DFT results

LaHBr2 [P63/mmc], sheet, 2 layers thick; HSE06+D3; electron affinity: 2.72 eV
ordered Sn0.5Ge0.5Te [Fdd2], Sn_Ge (q = 0) center, 32-site supercell; HISS; calculated maximum gap around the Fermi energy: 0.634 eV; calculated HOMO-LUMO energy gap ΔE_HL: 0.634 eV
Pt2NiCu5 [P-4m2]; PET-OMat-S (machine-learned potential); ΔE_f: -0.11 eV per atom
Ba4Zr3O10 [I4/mmm], P substituting for O (site 3 of 4), 1 in 20; r2SCAN; substitution energy: 5.93 eV
(100) FeCoPt2 surface [I4/mmm], 3.8 Å thin film; HSE06; workfunction: 4.99 eV
(100) PbO2 surface [Pnma], 12.2 Å thin film; WC; calculated band gap: 0.00 eV; vs experiment: bulk PbO2 (β, P42/mnm): optical gap 1.7 eV
CoNi2Cu3Al6 [Cmmm], Au_Ni center, site fraction 1/4; PBEsol (remark: doubtful); total spin moment per cell: 0.638 μB; highest spin moment of any atom: 0.293 μB
CuLi4 [I4/m]; PBEsol; average DOS within approximately ±0.4 eV of the Fermi level: 0.387 states/eV per atom
Cr3Si-type Mo3Sn; HSE06; average DOS within approximately ±0.4 eV of the Fermi level: 0.455 states/eV per atom
YScPd2 [Fm-3m], Pd_Y (q = 0) center, pure-element reservoirs, 32-atom supercell; r2SCAN+SOC (remark: doubtful); E_f: 0.79 eV
(010) orthorhombic KCNS surface, 9.9 Å thin film; PBEsol; IP: 5.98 eV
VMo [Fd-3m], neutral Mo vacancy, 32-atom cell; HSE06; average DOS within approximately ±0.4 eV of the Fermi level: 0.770 states/eV per atom